We ran r2SCAN+U on Ba2MnF6 (space group I4/mmm) and found that its V/N is 15.8 Å^3/atom.

We ran an independent-particle absorption spectrum (r2SCAN, shifted to G0W0's gap) on NaScP2Se6 (space group P-31c) (gap: G0W0, wavelength: 365, thickness: 500) and found that its calculated energy of the absorption threshold above the fundamental gap is 0.02 eV, its real part of the complex refractive index at 365 nm is 2.97 and its double refraction for 365 nm light is 0.538.

We ran GGA-PBE on TaMo2N3 (space group Pmn21) and found that its calculated band gap is 0.00 eV.

We ran r2SCAN linear response on Zn4MnN4F (space group I-4) (transition: Curie) and found that its Weiss temperature from linear-response exchange parameters is 50 K.

We ran r²SCAN on Ba3Y2Cu2PtO10 (space group C2/m) and found that its maximum local moment m_max is 0.62 μB, its spontaneous magnetization is 0.00 T and its lowest energy among non-FM spin configurations, referenced to FM is -4 meV per magnetic atom.

We ran GGA-PBE on SnSb2Te4 (space group R-3m) and found that its mass per unit volume is 6.11 g/cc, its decomposition energy (negative if stable) is 0 meV per atom and its cohesive energy E_c is 2.78 eV atom⁻¹. Experiment gives it a density of 6.493 g/cm³ (trigonal, calculated from lattice parameters).

When RbZnP (space group P63/mmc) is calculated with HSE, the calculated band gap is 1.41 eV.

When Cu2Si2S5 (space group C2) is calculated with HSEsol, the calculated minimum direct band gap is 3.43 eV, the mass per unit volume is 3.45 g/cc and the decomposition energy (negative if stable) is 35 meV per atom.

When LuMo2Si2 (space group I4/mmm) is calculated with GGA-PBE, the V/N is 17.2 Å^3/atom.

We ran r²SCAN on RbMn2I5 (space group C2) and found that its V/N is 43.4 Å^3/atom.

We ran r²SCAN on GdIr3Be2 (space group P6/mmm) and found that its bulk elastic modulus is 193 GPa.

We ran r²SCAN on LiCN (space group P63mc) and found that its mass per unit volume is 1.28 g/cc and its cohesive energy E_c is 4.98 eV atom⁻¹. In experiments on LiCN (orthorhombic, Pnma), the density is 1.0755 g/cm³.

When RePSe (space group P21/c) is calculated with HSE, the calculated band gap is 0.00 eV.

We ran r²SCAN on Ti4TcB2As (space group I4/mcm) and found that its magnetization M is 0.00 Bohr magnetons per atom.

We ran GGA-PBE on ReSi (space group P213) and found that its heat of formation is -0.28 eV atom⁻¹. In the lab, it shows a formation enthalpy of -42.6 kJ/mol (298 K).

When Sr(ClO2)2 (space group Ccce) is calculated with r2SCAN+rVV10, the mass per unit volume is 3.43 g/cc, the decomposition energy (negative if stable) is 279 meV per atom and the cohesive energy E_c is 3.30 eV atom⁻¹. Experimentally, Sr(ClO2)2 (phase not stated) has a density of 3.23 g/cm³ (298 K).

When MnS2 (space group Pa-3) is calculated with GGA-PBE, the mass per unit volume is 4.70 g/cc, the decomposition energy (negative if stable) is 126 meV per atom, the cohesive energy E_c is 3.79 eV atom⁻¹ and the density of states at the Fermi energy is 0.08 per eV per atom. When MnS2 (hauerite (pyrite type), Pa-3) is measured, the density is 3.463 g/cm³ (natural mineral, specific gravity).

We ran r2SCAN+U on Co2WCl7 (space group Pm) and found that its V/N is 28.1 Å^3/atom.

We ran r²SCAN on Cd2Pt2O7 (space group Fd-3m) and found that its V/N is 11.8 Å^3/atom.

We ran HSE on Lu2CdTiO6 (space group Cm) and found that its calculated band gap is 4.32 eV.

When CuScZrSe4 (space group Imma) is calculated with GGA-PBE, the heat of formation is -1.22 eV atom⁻¹.

We ran r²SCAN on Lu2Mo2Ni15 (space group R-3m) and found that its heat of formation is -0.17 eV atom⁻¹.

When Co2O(PO4) (space group Imma) is calculated with r2SCAN+U, the mass per unit volume is 4.42 g/cc.

When Cr3O2 (space group C2/m) is calculated with r2SCAN+U, the mass per unit volume is 5.06 g/cc and the density of states at the Fermi energy is 0.136 per eV per atom.

We ran r²SCAN on BaCaNH (space group P4/nmm) and found that its V/N is 20.4 Å^3/atom.

We ran r²SCAN on CaMn2Ga2 (space group C2/m) and found that its maximum local moment m_max is 3.83 μB, its spontaneous magnetization is 0.00 T, its Fermi-level spin polarization magnitude is 0.0 % and its lowest energy among non-FM spin configurations, referenced to FM is -129.6 meV per magnetic atom.

When SnGe4Te5 (space group I4/m) is calculated with r2SCAN+rVV10, the mass per unit volume is 6.38 g/cc and the cohesive energy E_c is 3.29 eV atom⁻¹.

When rock-salt GdS is calculated with r²SCAN, the heat of formation is -2.27 eV atom⁻¹. Measurements on it find a formation enthalpy of -440 kJ/mol (298 K, solution calorimetry).

When CsLuZn3Te5 (space group R3m) is calculated with HSE, the calculated band gap is 1.91 eV.

When GdAuSc2O4 (space group P4/mmm) is calculated with GGA-PBE, the magnetization M is 0.00 Bohr magnetons per atom.

When LuYTa2O8 (space group C2) is calculated with r²SCAN, the heat of formation is -3.54 eV atom⁻¹.

When Ba2NF (space group I41/amd) is calculated with HSE, the calculated band gap is 1.16 eV.